Relaxed structures from a DFT study of the gas-phase protolysis SiH2I2 + CH3C(O)OH → SiH2IOC(CH3)(O) + HI

They can include metastable forms and fragments. Learned potentials proposed many of the starting structures.

A free molecule (2 C, 5 H, 1 I, 2 O and 1 Si atoms, singlet), relaxed in ωB97X-D3(BJ):
11
pbc="F F F"
C -0.718 -1.634 -0.907
H -1.755 -1.346 -1.134
H -0.746 -2.304 -0.034
H -0.268 -2.148 -1.764
C 0.083 -0.409 -0.565
O 1.096 -0.049 -1.11
O -0.452 0.291 0.469
Si 0.34 1.669 1.011
H -0.585 2.228 2.013
H 0.604 2.607 -0.094
I 2.401 1.094 2.115

The products' complex (2 C, 6 H, 2 I, 2 O and 1 Si atoms, singlet), relaxed in ωB97X-D3(BJ):
13
pbc="F F F"
I 2.088 0.903 2.912
Si 0.351 1.517 1.361
H -0.667 2.303 2.081
H 0.932 2.252 0.225
I -0.533 1.534 -2.903
C -0.789 -1.862 -0.376
H -1.196 -2.341 0.527
H -1.636 -1.462 -0.954
H -0.233 -2.587 -0.981
C 0.107 -0.721 0.011
O -0.492 0.156 0.85
O 1.239 -0.548 -0.376
H 0.828 0.857 -2.376
